Computed values

According to revPBE+D3(BJ), InAlPSb in Pmm2 (-1% biaxial strain in the (001) plane) has a strain energy Es of 1.452 meV per atom and a mean in-plane stress σ∥ (positive = tensile) of -0.867 GPa.
According to MACE-MPA-0 (machine-learned potential), antifluorite K₂ReBr₆ (-2% (111) biaxial strain) (remark: not the ground state) has a strain energy Es of 1.858 meV per atom and a mean in-plane stress σ∥ (positive = tensile) of -0.465 GPa.
At the DFT (r2SCAN) level, monoclinic MgWO₄ (-3% (010) biaxial strain) shows a strain energy Es of 19.23 meV per atom and a mean in-plane stress σ∥ (positive = tensile) of -9.299 GPa.
At the PET-OMAD-S (machine-learned potential) level, Si₃GeSn₂ in Imm2, no. 44 (+1.5% (001) biaxial strain) shows a strain energy Es of 3.114 meV per atom and a mean in-plane stress σ∥ (positive = tensile) of 1.312 GPa.
According to MACE-MPA-0+D3(BJ) (machine-learned potential), wurtzite AlN in P63mc (+0.75% uniaxial strain along [11-20]) has a strain energy Es of 0.536 meV per atom and a σ_uniaxial (tensile > 0) of 2.226 GPa.
According to DFT (LDA), Ga2TeSe in P-6m2 (+1.2% biaxial strain in the (0001) plane) has a strain energy Es of 2.060 meV per atom and a mean in-plane stress σ∥ (positive = tensile) of 1.078 GPa.
At the revPBE level, ZrO₂ in P4₂/nmc, no. 137 (ε_[100] = +2%, uniaxial) shows a strain energy Es of 2.788 meV per atom and a σ_uniaxial (tensile > 0) of 3.697 GPa.
At the PET-MAD-S 1.6 (machine-learned potential) level, Ru₇Pt₃ in Amm2, no. 38 (+2.4% strain along the [001] axis, no transverse cell relaxation) shows a strain energy Es of 10.58 meV per atom and a σ_uniaxial (tensile > 0) of 9.912 GPa.
According to DFT (PBE), CaZrSi₂ in Amm2, no. 38 (+2% (001) biaxial strain) (remark: doubtful: it includes the strain energy of another functional's geometry) has a strain energy Es of -0.281 meV per atom.
According to PET-MAD-S 1.6 (machine-learned potential), Zn₂SnSiO₆ in R3, no. 146 (+3% (112̄0) biaxial strain) has a strain energy Es of 20.00 meV per atom and a mean in-plane stress σ∥ (positive = tensile) of 10.38 GPa.
At the PBE+D3(BJ) level, Hf2ZrS5Se in P3m1 (-0.75% biaxial strain in the (0001) plane) shows a strain energy Es of 1.423 meV per atom and a mean in-plane stress σ∥ (positive = tensile) of -1.250 GPa.
According to DFT (LDA), Na₃LiCl₃I in R3m, no. 160 (-1% (0001) biaxial strain) has a strain energy Es of 0.694 meV per atom and a mean in-plane stress σ∥ (positive = tensile) of -0.521 GPa.
At the DFT (PBEsol) level, MgSnAs₂ in R3m, no. 160 (ε_[0001] = +3%, uniaxial) shows a strain energy Es of 4.706 meV per atom and a σ_uniaxial (tensile > 0) of 1.730 GPa.
According to optB88-vdW, HfTiS4 in P-3m1 (+1% biaxial strain in the (0001) plane) has a strain energy Es of 1.935 meV per atom and a mean in-plane stress σ∥ (positive = tensile) of 1.604 GPa.
At the PET-OMAD-S (machine-learned potential) level, ZnTlGaO4 in R3m (+2% uniaxial strain along [11-20]) shows a strain energy Es of 1.753 meV per atom and a σ_uniaxial (tensile > 0) of 2.267 GPa.
According to DFT (PBE), In₄P₃N in P4̄3m, no. 215 (+1.6% (001) biaxial strain) has a strain energy Es of 3.228 meV per atom and a mean in-plane stress σ∥ (positive = tensile) of 1.411 GPa.
At the rigid-ion Morse (force field) level, high-temperature clinoenstatite (MgSiO₃) (ε_[010] = -2%, uniaxial) shows a strain energy Es of 1.205 meV per atom and a σ_uniaxial (tensile > 0) of -1.711 GPa.
At the DFT (PBE) level, cubic BaTiO₃ (+0.8% (001) biaxial strain) shows a strain energy Es of 1.380 meV per atom and a mean in-plane stress σ∥ (positive = tensile) of 2.385 GPa.
At the DFT (PBEsol) level, 4H diamond (C) in P63/mmc (+1.6% uniaxial strain along [0001], other dimensions held) shows a strain energy Es of 5.415 meV per atom and a σ_uniaxial (tensile > 0) of 19.33 GPa.
At the PET-MAD-S 1.6 (machine-learned potential) level, delta3-MoN (+1.2% (0001) biaxial strain) shows a strain energy Es of 3.738 meV per atom and a mean in-plane stress σ∥ (positive = tensile) of 4.852 GPa.
At the DFT (PBEsol) level, Rb₂Pd₃Se₄ in Fddd, no. 70 (ε_[010] = +1%, uniaxial) shows a strain energy Es of 0.195 meV per atom and a σ_uniaxial (tensile > 0) of 0.285 GPa.
According to DFT (PBE), Sn₄GeSi₃ in Pmm2, no. 25 (+2.4% (010) biaxial strain) has a strain energy Es of 10.54 meV per atom and a mean in-plane stress σ∥ (positive = tensile) of 2.386 GPa.
According to PET-OMat-S+D3(BJ) (machine-learned potential), Ba₂ZrTiO₆ in Fm3̄m, no. 225 (ε_[110] = +0.5%, uniaxial) has a strain energy Es of 0.271 meV per atom and a σ_uniaxial (tensile > 0) of 1.237 GPa.
According to PET-OMat-S (machine-learned potential), Ni3Hg2Ga in P4/mmm (-0.75% uniaxial strain along [110]) has a strain energy Es of 0.265 meV per atom and a σ_uniaxial (tensile > 0) of -0.773 GPa.